Simulation summary

LiScS2 in R-3m, holes by HSE06+SOC -> Seebeck coefficient at 600 K (doping 1e+18 per cm³) 685 μV/K, Seebeck coefficient at 600 K (doping 1e+19 per cm³) 487 μV/K, Seebeck coefficient at 600 K (doping 1e+20 per cm³) 295 μV/K, Seebeck coefficient at 600 K (doping 1e+21 per cm³) 123 μV/K
K2P2O5F2 in #15 by r2SCAN meta-GGA -> rms displacement along one axis at 298 K (K) 0.161 Å, rms displacement along one axis at 298 K (P) 0.141 Å, rms displacement along one axis at 298 K (O) 0.168 Å, rms displacement along one axis at 298 K (F) 0.195 Å
ordered ZnSn0.5Si0.5P2 in #82 by r2SCAN meta-GGA (remark: signs depend on the cell's orientation) -> ions' part of the Pockels coefficient (r41) -0.14 pm/V, ions' part of the Pockels coefficient (r63) -0.17 pm/V, ions' part of the Pockels coefficient (r51) -0.07 pm/V, ions' part of the Pockels coefficient (r13) -0.14 pm/V
Mg3MnO2(BO3)2 in #12 by r²SCAN+U -> volume 9.3 Å³ per atom